Computed values

bismuth tetratitanate [C2/m, monoclinic]
functional: r2SCANh
calculated band gap: 3.33 eV
expt.: Bi2Ti4O11 (monoclinic, C2/c): optical gap 3.24 eV (powder, UV-Vis diffuse reflectance)

YHf44B90 [Cmmm, orthorhombic]
functional: r²SCAN
calculated band gap: 0.00 eV

Mg4GeN4 [P-1, triclinic]
functional: HSE
calculated band gap: 2.68 eV

thallium cobaltinitrite [Fm-3, cubic]
functional: HSE
calculated band gap: 2.62 eV

Mg5SeS4 [R-3m, rhombohedral]
functional: DD-RSH-CAM with spin-orbit coupling
calculated band gap: 3.37 eV

Zn4Te3Se [P-43m, cubic], start: r²SCAN
functional: GW (G0W0 from r2SCAN)
calculated band gap: 2.38 eV

Na2ZrGe2O7 [P-1, triclinic]
functional: r²SCAN
calculated band gap: 4.55 eV

Ho5BeS4 [I4/m, tetragonal]
functional: r2SCAN+rVV10
remark: 4f levels left out
calculated band gap: 0.00 eV

GaOF [Pnma, orthorhombic]
functional: HSE
calculated band gap: 5.00 eV

Cd2Zn2Te3Se [C2, monoclinic]
functional: evGW0
calculated band gap: 2.10 eV

TiSn7O16 [C2, monoclinic]
functional: r2SCANh
calculated band gap: 3.62 eV

PtIn6Ga2O8 [Fm-3m, cubic]
functional: HSE
calculated band gap: 1.59 eV

rock-salt magnesium oxide, start: r²SCAN
functional: GW (G0W0 from r2SCAN)
calculated band gap: 8.12 eV
expt.: band gap 7.8 eV (direct)

MgInF5 [C2/c, monoclinic]
functional: HSE
calculated band gap: 6.93 eV

scheelite strontium tungstate
functional: G0W0 with spin-orbit coupling
calculated band gap: 7.00 eV

defect chalcopyrite cadmium gallium telluride
functional: r2SCANh
calculated band gap: 2.11 eV